HSE06 predicts that the O interstitial near the SiO<sub>2</sub>/4H-SiC(11-20) interface (3.5 Å into the amorphous SiO2 from interface 1, bonded to 1 O + 1 Si at charge +1, bonded to 2 Si at charge -2) (remark: one site in one model; its depth differs with its charge) has a net spin moment (charge state -2) of 0.00 μB, a length of the O atom's shortest bond, to Si (charge state -2) of 1.574 Å and an intrinsic atomic orbital (IAO) charge of the O atom (charge state -2) of -0.94 e.